Simulation summary

compound	space group	theory	result
intermetallic YMg5Pd2	Immm, orthorhombic	DFT-r2SCAN	nearest neighbours (Mg–Pd) 2.69 Å; nearest neighbours (Y–Pd) 3.03 Å
germanium(IV) oxide	C2, monoclinic	DFT-r2SCAN	nearest neighbours (Ge–O) 1.73 Å
CsRb2YBr6	P21/c	r2SCAN+rVV10	nearest neighbours (Y–Br) 2.79 Å; nearest neighbours (Rb–Br) 3.36 Å; nearest neighbours (Cs–Br) 3.46 Å
ErBO3	C2/c	DFT-r2SCAN	nearest neighbours (B–O) 1.44 Å; nearest neighbours (Er–O) 2.21 Å
Cs4Ca3PuCl12 (cesium calcium plutonium chloride)	Im-3m, cubic	r2SCAN+rVV10	nearest neighbours (Ca–Cl) 2.65 Å; nearest neighbours (Pu–Cl) 2.78 Å; nearest neighbours (Cs–Cl) 3.84 Å
intermetallic ScMgZr2	Pmm2, orthorhombic	DFT-r2SCAN	nearest neighbours (Zr–Zr) 3.10 Å; nearest neighbours (Sc–Zr) 3.11 Å; nearest neighbours (Mg–Zr) 3.18 Å
Zn2OF2	Ibam	DFT-r2SCAN	nearest neighbours (Zn–F) 1.93 Å; nearest neighbours (Zn–O) 1.96 Å
CsLuAgSe3	Cmcm	r2SCAN+rVV10	nearest neighbours (Ag–Se) 2.57 Å; nearest neighbours (Lu–Se) 2.81 Å; nearest neighbours (Cs–Se) 3.60 Å
silver fluoborate	Cmcm, orthorhombic	DFT-r2SCAN	nearest neighbours (B–F) 1.40 Å; nearest neighbours (Ag–F) 2.49 Å
C13H11BrO2S	P-1, triclinic	r2SCAN+rVV10	nearest neighbours (C–H) 1.08 Å; nearest neighbours (C–O) 1.35 Å; nearest neighbours (C–C) 1.38 Å; nearest neighbours (O–S) 1.49 Å; nearest neighbours (C–Br) 1.90 Å
Th6PdSb2 (thorium palladium antimonide)	P-62m, hexagonal	r2SCAN+rVV10	nearest neighbours (Th–Pd) 2.95 Å; nearest neighbours (Th–Sb) 3.28 Å
Ba2SrWN4	Pmn21	DFT-r2SCAN	nearest neighbours (W–N) 1.86 Å; nearest neighbours (Sr–N) 2.41 Å; nearest neighbours (Ba–N) 2.52 Å
Pu2Br3F2	C2/m, monoclinic	r2SCAN+U	nearest neighbours (Pu–F) 2.39 Å; nearest neighbours (Pu–Br) 2.99 Å
intermetallic ScTiCoIr	F-43m, cubic	DFT-r2SCAN	nearest neighbours (Sc–Co) 2.70 Å; nearest neighbours (Ti–Co) 2.70 Å; nearest neighbours (Ti–Ir) 2.70 Å
K2NiNp3O12 (potassium nickel neptunium oxide)	P-1, triclinic	r2SCAN+U	nearest neighbours (Np–O) 1.85 Å; nearest neighbours (Ni–O) 2.00 Å; nearest neighbours (K–O) 2.77 Å
intermetallic YPd2Al	R-3m, rhombohedral	DFT-r2SCAN	nearest neighbours (Pd–Al) 2.61 Å; nearest neighbours (Y–Pd) 2.91 Å
Rb2KAgF6 (rubidium potassium silver fluoride)	I4/m, tetragonal	DFT-r2SCAN	nearest neighbours (Ag–F) 2.07 Å; nearest neighbours (K–F) 2.52 Å; nearest neighbours (Rb–F) 2.88 Å
Tl4Dy3ScS8 (thallium dysprosium scandium sulfide)	R-3m, rhombohedral	r2SCAN+rVV10	nearest neighbours (Sc–S) 2.64 Å; nearest neighbours (Dy–S) 2.72 Å; nearest neighbours (Tl–S) 3.18 Å
intermetallic SrAg3In	Cm, monoclinic	DFT-r2SCAN	nearest neighbours (Ag–Ag) 2.77 Å; nearest neighbours (Ag–In) 2.77 Å; nearest neighbours (Sr–Ag) 3.25 Å
Ta5W4Mo	P4/mmm	DFT-r2SCAN	nearest neighbours (Ta–Mo) 2.79 Å; nearest neighbours (Ta–W) 2.79 Å
NiZnGa4	I4/mcm	DFT-r2SCAN	nearest neighbours (Ni–Zn) 2.44 Å; nearest neighbours (Ni–Ga) 2.55 Å
HoPtGe (holmium platinum germanide)	Pnma, orthorhombic	DFT-r2SCAN	nearest neighbours (Pt–Ge) 2.53 Å; nearest neighbours (Ho–Pt) 2.98 Å
intermetallic LaMnNi3Al	P-6m2, hexagonal	DFT-r2SCAN	nearest neighbours (Ni–Al) 2.46 Å; nearest neighbours (Mn–Ni) 2.47 Å; nearest neighbours (La–Al) 3.06 Å
intermetallic PdPt3Cu2	P-3m1, trigonal	DFT-r2SCAN	nearest neighbours (Pt–Cu) 2.63 Å; nearest neighbours (Pd–Pd) 2.73 Å
BaCu2SnGe (barium copper tin germanide)	P4/nmm, tetragonal	DFT-r2SCAN	nearest neighbours (Cu–Ge) 2.55 Å; nearest neighbours (Cu–Sn) 2.74 Å; nearest neighbours (Ba–Cu) 3.34 Å
SrGa4Se7 (strontium gallium selenide)	Pmn21, orthorhombic	r2SCAN+rVV10	nearest neighbours (Ga–Se) 2.37 Å; nearest neighbours (Sr–Se) 3.21 Å
LaY3Mo4O14 (lanthanum yttrium molybdenum oxide)	P-1, triclinic	r2SCAN+U	nearest neighbours (Mo–O) 2.00 Å; nearest neighbours (Y–O) 2.21 Å; nearest neighbours (La–O) 2.35 Å
BiOAt	P4/nmm, tetragonal	r2SCAN+rVV10	nearest neighbours (Bi–O) 2.35 Å; nearest neighbours (Bi–At) 3.45 Å
Ca2RuIr3Si4 (calcium ruthenium iridium silicide)	P-4m2, tetragonal	DFT-r2SCAN	nearest neighbours (Ir–Si) 2.39 Å; nearest neighbours (Ru–Si) 2.39 Å; nearest neighbours (Ca–Ru) 3.17 Å
intermetallic NbIr3Al2	P4/mmm, tetragonal	DFT-r2SCAN	nearest neighbours (Ir–Al) 2.57 Å; nearest neighbours (Nb–Ir) 2.82 Å
PdPt2Sb2	R-3m	DFT-r2SCAN	nearest neighbours (Pt–Sb) 2.62 Å; nearest neighbours (Pd–Pt) 2.79 Å
intermetallic TiMo	Cmmm, orthorhombic	DFT-r2SCAN	nearest neighbours (Mo–Mo) 2.67 Å; nearest neighbours (Ti–Mo) 2.76 Å; nearest neighbours (Ti–Ti) 2.78 Å